Computed values

When interstitial Cu in MgO (Fm-3m) (charge +2, 1 unpaired electron) is calculated with DFT-r2SCAN, the d(Cu–Mg) for the 3rd–4th nearest Mg atoms is 2.36 Å and the Cu–Mg stretching force constant for the 3rd to 4th nearest Mg atoms is 6.2 eV/Å².